Computed values

We ran DFT-PBEsol on Ru substituting for Fe in Y2Fe2CSn2 [C2/m] (1 in 8) and found that its lattice constant a is 11.09 Å, its lattice constant b is 4.066 Å, its lattice constant c is 7.098 Å, its mean distance from the doped site to its nearest neighbour is 1.866 Å and its change in volume per atom is 0.984 %.
When MgSn4Te5 [C2/m, No. 12] is calculated with DFT-PBEsol, the lattice constant a is 7.615 Å, the lattice constant b is 4.415 Å and the lattice constant c is 18.11 Å.
We ran DFT-r2SCAN on silver incorporated on the magnesium sublattice in Al3Ca2MgPt4 [P-4m2, No. 115] (1 out of 4) and found that its lattice constant a is 4.160 Å, its lattice constant c is 10.89 Å, its mean distance from the doped site to its 8 nearest neighbours is 2.793 Å and its change in volume per atom is -0.108 %.
We ran DFT-r2SCAN on potassium incorporated on the strontium sublattice in brownmillerite In2O5Sr2 (25% K substitution) and found that its lattice constant a is 15.86 Å, its lattice constant b is 6.204 Å, its lattice constant c is 5.743 Å, its mean distance from the doped site to its 7 nearest neighbours is 2.798 Å and its change in volume per atom is 0.611 %.